compound; space group; system; functional; remark; ΔHf (EF = E_VBM + Eg/2) [eV]; thermodynamically stable charge state at EF = E_VBM + Eg/2 [e]; E_f(q = +1, EF = E_VBM) [eV]; E_f(q = 0, EF = E_VBM) [eV]; E_f(q = -1, EF = E_VBM) [eV]; E_f(q = -2, EF = E_VBM) [eV]
ordered Hf0.5Zr0.5O2; P2_1; tantalum incorporated on the hafnium sublattice (Ta(Hf)), ordered alloy, elemental reference states for all atomic chemical potentials; DFT-HSE06; "a hybrid suits this metal reservoir poorly; not checked against measurements"; 1.65; 1; -1.23; 3.45; 8.53; 13.61